Simulation summary

crystal  case  theory  remark  result
bare Ir(111) surface  Ti atom (in I2Ti; bonded to 2 I, and to 4 Ir of the surface) of reacted TiI4 (split into I2Ti (on Ir) and 2 × I (on Ir)), at a coverage of 0.98/nm²  PBEsol ΔSCF on r²SCAN+rVV10 geometries  its lab check passed, but had no case like this; its calibration, in a metal, may not carry over; other products may be lower; less sure for a transition metal in a compound  binding energy Eb of the titanium 2p3/2 level with respect to the Fermi energy after calibration to one experimental line 454.35 eV
B3 aluminum antimonide  interstitial copper atom (Cu_i)  HSE06  the guest may have taken a host atom's site  minimum Cu–Al interatomic distance in charge state -1 2.40 Å